First-principles data

La2PtSn (Amm2)
functional: DFT-r2SCAN
interband ε2 (3 eV): 11
interband ε2 (5 eV): 10

La6AuZn5 (Immm)
functional: DFT-r2SCAN
interband ε2 (0.5 eV): 63
interband ε2 (0.75 eV): 30
interband ε2 (1 eV): 28
interband ε2 (1.25 eV): 33
interband ε2 (1.5 eV): 27
interband ε2 (2 eV): 21

SrPdBN (P4/nmm)
functional: DFT-r2SCAN
interband ε2 (0.5 eV): 18
interband ε2 (0.75 eV): 42
interband ε2 (1 eV): 11
interband ε2 (1.25 eV): 6.2
interband ε2 (1.5 eV): 5.1
interband ε2 (2 eV): 5.9

Ca3Zn4Ga4 (Immm)
functional: DFT-r2SCAN
interband ε2 (0.5 eV): 59
interband ε2 (0.75 eV): 33
interband ε2 (1 eV): 22
interband ε2 (1.25 eV): 20
interband ε2 (1.5 eV): 20
interband ε2 (2 eV): 16

Ta2Ru5As (Pbam)
functional: DFT-r2SCAN
interband ε2 (3 eV): 37
interband ε2 (5 eV): 17

SrAg2InGa (Imm2)
functional: DFT-r2SCAN
interband ε2 (0.5 eV): 26
interband ε2 (0.75 eV): 32
interband ε2 (1 eV): 23
interband ε2 (1.25 eV): 19
interband ε2 (1.5 eV): 25
interband ε2 (2 eV): 19

Ti5Tc4Cu (P4/mmm)
functional: DFT-r2SCAN
interband ε2 (3 eV): 28
interband ε2 (5 eV): 13

TiRhAl (P63/mmc)
functional: DFT-r2SCAN
interband ε2 (0.5 eV): 67
interband ε2 (0.75 eV): 81
interband ε2 (1 eV): 51
interband ε2 (1.25 eV): 34
interband ε2 (1.5 eV): 28
interband ε2 (2 eV): 24

SrY2Ge2 (P4/mbm)
functional: DFT-r2SCAN
interband ε2 (3 eV): 13
interband ε2 (5 eV): 7.5

MgPd3Au2 (Cmmm)
functional: DFT-r2SCAN
interband ε2 (0.5 eV): 51
interband ε2 (0.75 eV): 37
interband ε2 (1 eV): 33
interband ε2 (1.25 eV): 25
interband ε2 (1.5 eV): 21
interband ε2 (2 eV): 17

La2Pd4AlGe3 (P-4m2)
functional: DFT-r2SCAN
interband ε2 (0.5 eV): 85
interband ε2 (0.75 eV): 42
interband ε2 (1 eV): 24
interband ε2 (1.25 eV): 18
interband ε2 (1.5 eV): 16
interband ε2 (2 eV): 13

Hf5ZrIn6 (Cmmm)
functional: DFT-r2SCAN
interband ε2 (0.5 eV): 25
interband ε2 (0.75 eV): 19
interband ε2 (1 eV): 12
interband ε2 (1.25 eV): 13
interband ε2 (1.5 eV): 19
interband ε2 (2 eV): 18